Mn₆GeGa (Amm2, #38) by optB88-vdW -> magnetization M 1.14 μB per atom
Co₄Pt₂Cu (R3̄m, #166) by PET-OMat-S (machine-learned potential) -> Hill shear modulus 93.06 GPa, Young's modulus (Voigt–Reuss–Hill average) 240.8 GPa, single-crystal elastic constant C11 361.1 GPa, single-crystal elastic constant C12 140.8 GPa, single-crystal elastic constant C13 105.8 GPa, single-crystal elastic constant C33 330.4 GPa
Nb₃Co₈Pt (P3m1, #156), tantalum at the niobium position (Ta_Nb) (next to 12 Co, 1 Nb and 3 Pt), substituted fraction x = 1/9 by SOGGA11 (remark: not the ground state; doubtful: it includes the strain energy of another functional's geometry) -> ΔE_sub -0.18 eV
wurtzite CdO(112̄0) slab (P6₃mc, #186), film thickness 9.1 Å by PBEsol+D3 -> conduction band minimum below the vacuum level 5.28 eV
GdTe₂(100) slab (P4/nmm, #129), film thickness 11.0 Å by PBEsol -> mean nearest-neighbour distance 3.089 Å, separation of the film's two opposite outermost atomic planes 9.547 Å, min. internuclear distance 3.020 Å
BaMg6Ga4 (P-6m2), neutral Mg vacancy (12-fold site), 33-atom cell, from the pure elements by MS1 (remark: doubtful: it includes the strain energy of another functional's geometry) -> formation energy 0.72 eV
SrAgGa₆ (P4/mmm, #123) by PET-OMAD-S (machine-learned potential) -> single-crystal elastic constant C44 21.89 GPa, highest phonon frequency at q = 0 for the cell used in the calculation 224.9 cm-1, Poisson's ratio (Voigt–Reuss–Hill average) 0.350, longitudinal sound velocity v_l (polycrystalline) 3.590 km s⁻¹, transverse wave speed c_T in a polycrystalline solid 1.724 km s⁻¹, Θ_D (elastic) 212.8 K
In₇P₆As (R3m, #160) by PET-OMAD-S (machine-learned potential) -> enthalpy of formation -0.20 eV atom⁻¹
Ca2Pd3GaGe4 (P-4m2) by PBEsol -> density of states N(E) averaged over approximately E_F ± 0.4 eV 0.386 states/eV per atom
Sn₆Te₂Se₃ (C2, #5) by MS0 (remark: doubtful: it includes the strain energy of another functional's geometry) -> E_mix (ref. Sn₆Se₅ and Sn₆Te₅, both C2/m) -0.827 meV atom⁻¹
BaSr₃Pd₄Te₄ (C2, #5) by MACE-MPA-0 (machine-learned potential) -> transverse wave speed c_T in a polycrystalline solid 1.752 km s⁻¹, Θ_D (elastic) 190.3 K
Ti₂Nb(001) slab (I4/mmm, #139), film thickness 13.1 Å by PBEsol -> work function Φ 3.42 eV
Ag3MnF7 (Cm), (010) surface, 7.1 Å film by HSE03 (remark: doubtful: this k-mesh is coarse for a metal) -> conduction band minimum below the vacuum level 5.06 eV
M'-LuTaO₄ (P2/c, #13), palladium at the lutetium position (Pd_Lu), substituted fraction x = 1/4 by PBEsol -> lattice parameter a 4.937 Å, unit-cell edge length b 5.713 Å, c 5.161 Å, ⟨d_NN⟩ (dopant site, 8-fold coordination) 2.385 Å, atomic volume change ΔΩ/Ω_0 3.195 %
SrMg₅P₄(112̄0) slab (P3̄m1, #164), film thickness 8.4 Å by r2SCAN -> conduction band minimum below the vacuum level 2.67 eV
W₃S₂Te₂Se₂ (Imm2, #44) by MS-PBEl (remark: doubtful: it includes the strain energy of another functional's geometry) -> E_mix (ref. W₃S₂Se₄ and W₃S₂Te₄, both P6̄m2) 0.844 meV atom⁻¹